- Mg5O2(AsO4)2 [P-1], ISPIN = 1: r2SCAN+U formation energy per atom -2.41 eV/atom
- SrBiO2I [Cmcm]: rev-vdW-DF2 formation energy per atom -1.96 eV/atom
- Ga4SnSb2Te [I-42m]: DFT (r2SCAN) formation energy per atom -0.21 eV/atom
- ordered Mg0.25Zn0.75O [R3m]: DFT (r2SCAN) formation energy per atom -1.94 eV/atom
- PrBi2O4Br [P4/mmm]: r2SCAN+rVV10 formation energy per atom -2.15 eV/atom
- FeBe5 [F-43m]: DFT (r2SCAN) formation energy per atom -0.04 eV/atom
- Cu2ZnSiTe2S2 [C2]: r2SCAN+rVV10 formation energy per atom -0.40 eV/atom
- KNi3(PO4)(P2O7) [P21/c]: r2SCAN+U formation energy per atom -2.17 eV/atom
- Al5Sb3Te3 [Pmm2]: hybrid DFT (HSE06) formation energy per atom -0.41 eV/atom
- Mg3Ge9B36C [R3m]: HSEsol formation energy per atom -0.09 eV/atom
- Sr5(PO4)3F [P63/m]: DFT (r2SCAN) formation energy per atom -3.26 eV/atom
- Y3SnC [Pm-3m]: DFT (r2SCAN) formation energy per atom -0.78 eV/atom
- Cu2ZnSnSe2S2 [Pmn21]: DFT (r2SCAN) formation energy per atom -0.52 eV/atom
- LaGaTe2 [P21/m]: HSEsol formation energy per atom -1.27 eV/atom
- Ba4HfTi3O12 [I4mm]: hybrid DFT (HSE06) formation energy per atom -3.28 eV/atom
- Sr6CdHf(BO3)6 [R-3]: r2SCANh formation energy per atom -3.02 eV/atom
- Sc5MgZn6 [Immm]: DFT (r2SCAN) formation energy per atom -0.37 eV/atom
- RbCa2Nb3O10 [P4/mmm]: hybrid DFT (HSE06) formation energy per atom -2.85 eV/atom
- BaSrMgSb2 [Cmc21]: r2SCAN+rVV10 formation energy per atom -1.17 eV/atom
- AgIn3P2Te2 [P-4m2]: r2SCAN+rVV10 formation energy per atom -0.31 eV/atom
- Th4Bi3 [I-43d]: r2SCAN+rVV10 formation energy per atom -0.62 eV/atom
- eta6-Cu5Sn4 [C2]: DFT (r2SCAN) formation energy per atom 0.03 eV/atom
- Ni2Pd3 [C2/c]: DFT (r2SCAN) formation energy per atom 0.03 eV/atom
- Nb2Mn3Ir [P63/mmc]: DFT (r2SCAN) formation energy per atom -0.29 eV/atom